{"formula": "Sc2Se3", "sg": "R-3", "xc": "r²SCAN", "band center of the strongest IR absorption [cm⁻¹]": 202, "integrated intensity of the strongest infrared absorption band [km/mol]": 1138, "total IR intensity [km/mol]": 3162, "ωLO,max [cm⁻¹]": 313}
{"formula": "CuGa2O10Se3", "sg": "Pmna", "xc": "r2SCAN and HSE06", "band center of the strongest IR absorption [cm⁻¹]": 677, "integrated intensity of the strongest infrared absorption band [km/mol]": 1565, "total IR intensity [km/mol]": 9592, "ωLO,max [cm⁻¹]": 887}
{"formula": "IrMgO6Sr3", "sg": "R-3c", "xc": "PBEsol+U", "band center of the strongest IR absorption [cm⁻¹]": 566, "integrated intensity of the strongest infrared absorption band [km/mol]": 1879, "total IR intensity [km/mol]": 6876, "ωLO,max [cm⁻¹]": 635}
{"formula": "F12FeSb2", "sg": "P-1", "xc": "r2SCAN+U+rVV10 and HSE06", "band center of the strongest IR absorption [cm⁻¹]": 583, "integrated intensity of the strongest infrared absorption band [km/mol]": 416, "total IR intensity [km/mol]": 2938, "ωLO,max [cm⁻¹]": 723}